Simulation summary

compound, case, functional, remark, result
bare W(110), "surface W atom (bonded to H and 10 W, and to C of the adsorbate; level with the adsorbate-free surface's top heavy atom; one of 2 alike) beside the adsorbed product of the step Et* → CH2=CH2* + H* (earlier: Et is adsorbed alone), coverage 0.88 per nm²", r2SCAN ΔSCF on r2SCAN+rVV10 geometries, "its lab check passed, but had no case like this; the product may have lower forms", "E_B(W 4f7/2) (E_F = 0, calibrated to one experimental line) 31.21 eV; W 4f7/2 chemical shift referenced to the substrate's own W 4f7/2 line -0.18 eV; W 4f7/2 BE shift from the substrate line (initial-state part only) -0.02 eV; final-state (screening) contribution to the W 4f7/2 binding energy shift from the substrate line -0.16 eV"
orthorhombic Hf0.5Zr0.5O2 between W(001) electrodes with 6.0 more O per nm², "W atom (bonded to 1 H at 1.87 Å, 2 O at 2.03 to 2.08 Å and 6 W at 2.72 to 3.27 Å; bonded to the added H; in the electrode's outer plane that the polarization points away from) at interstitial H (0.9 Å outside the electrode's outer plane that the polarization points away from) in a stack", LAK ΔSCF on r2SCAN geometries, "atoms' shifts narrowly missed their lab check; one small model of the interface; the stack has a lower, rebuilt form", "W 4f7/2 core-electron binding energy (CEBE) from the Fermi level, with one-line calibration to experiment 31.57 eV; W 4f XPS chemical shift from the mean line of the electrode interior in the defect-free stack 0.54 eV"
bare Ir(111), "W atom (bonded to O and 4 Cl, and to 2 Ir of the surface) of intact adsorbed WOCl4, coverage 0.98 per nm²", RPBE ΔSCF on r2SCAN+rVV10 geometries, "its lab check passed, but had no case like this; partly dissociated, with a bond stretched by over 18%; its calibration, in a metal, may not carry over; at best metastable, as a reacted form is lower; less sure for a transition metal in a compound", "E_B(W 4f7/2) (E_F = 0, calibrated to one experimental line) 32.88 eV"
clean (111) surface of aluminum, "W atom (in Cl3W; bonded to 3 Cl, and to 6 Al of the surface) of the adsorbed product of the step WCl4* → WCl3* + Cl* (earlier: WCl5 dissociates at its bond to Cl), coverage 0.91 per nm²", PBEsol ΔSCF on r2SCAN+rVV10 geometries, "its lab check passed, but had no case like this; its calibration, in a metal, may not carry over; the product may have lower forms; less sure for a transition metal in a compound", "E_B(W 4f7/2) (E_F = 0, calibrated to one experimental line) 30.79 eV"
"hydroxylated monoclinic ZrO2(-111), with 4.5 bridging OH per nm²", "W atom (bonded to 6 C) of intact adsorbed W(CO)6, coverage 0.75 per nm²", PBEsol ΔSCF on r2SCAN+rVV10 geometries, "its lab check passed, but had no case like this; its calibration, in a metal, may not carry over; less sure for a transition metal in a compound", binding energy E_b of the tungsten 4f7/2 level with respect to the vacuum level of the surface without adsorbates (calibrated to one measured line) 37.37 eV
clean (111) surface of platinum, "W atom (in Cl4W; bonded to 4 Cl, and to 3 Pt of the surface) of the adsorbed product of the step WCl5 → WCl4* + Cl*, coverage 0.94 per nm²", RPBE ΔSCF on r2SCAN+rVV10 geometries, "its lab check passed, but had no case like this; the program warned about the relaxation's electronic state; its calibration, in a metal, may not carry over; the product may have lower forms; less sure for a transition metal in a compound", "E_B(W 4f7/2) (E_F = 0, calibrated to one experimental line) 32.93 eV"